Computed values

## In8SbAs7 in F-43m, no. 216, (111) facet, terminated by half a plane of In over SbAs3
r²SCAN+rVV10 results
work function: 4.8 eV

## LaCo2As2 in I4/mmm, no. 139, (103) facet, terminated by Co over As
r²SCAN results
outer atoms move out from slab middle (Co): -0.54 Å

## BeGeN2 in I-42d, Be vacancy
r²SCAN with HSE06 band edges results
unpaired electrons (charge +3): 1
unpaired electrons (charge +2): 0.00
unpaired electrons (charge +1): 3
unpaired electrons (charge 0): 2
unpaired electrons (charge -1): 1
unpaired electrons (charge -2): 0.00

## DyPdZn in P-62m, no. 189, (10-10) facet, terminated by half a plane of Zn over Pd
r²SCAN results
work function: 3.8 eV

## ZrBe5 in P6/mmm, no. 191, (10-11) facet, terminated by ZrBe2 over Be
r²SCAN results
work function: 3.9 eV

## C15 LuFe2 in Fd-3m, no. 227, (110) facet, terminated by half a plane of Fe over LuFe
r²SCAN results
mean surface energy: 1.83 J/m²
mean tensile surface stress averaged over directions: 0.7 N/m

## V2SiO4 in Pnma, no. 62, (100) facet, terminated by V over 2 O
r²SCAN+U results
outer atoms move out from slab middle (V): -0.32 Å

## SrMgSi in Pnma, Al on Mg's site, in the growth that favours it most
r²SCAN with HSE06 band edges results
formation energy with Fermi level at valence band top (charge +1): 0.16 eV
formation energy with Fermi level at valence band top (charge 0): 0.50 eV

## orthorhombic Sr2Ge, (001) facet, terminated by Sr over Ge
r²SCAN results
outer atoms move out from slab middle (Sr): -0.08 Å

## MgRhF6 in R-3, no. 148, vacancy-mediated fluorine self-diffusion, ion charge: -1, path: the easiest
r²SCAN on a learned potential's paths results
migration barrier: 0.67 eV

## scheelite-type RbIO4, V_O
HSE results
remark: further charges may be stable
transition level above valence band (+1/0): 0.98 eV
transition level below conduction band (+1/0): 3.58 eV

## ScPSe3S in P-1, no. 2, N_S
r²SCAN+rVV10 with HSE06 band edges results
remark: further charges may be stable
transition level above valence band (+1/-1): 0.44 eV
transition level below conduction band (+1/-1): 1.56 eV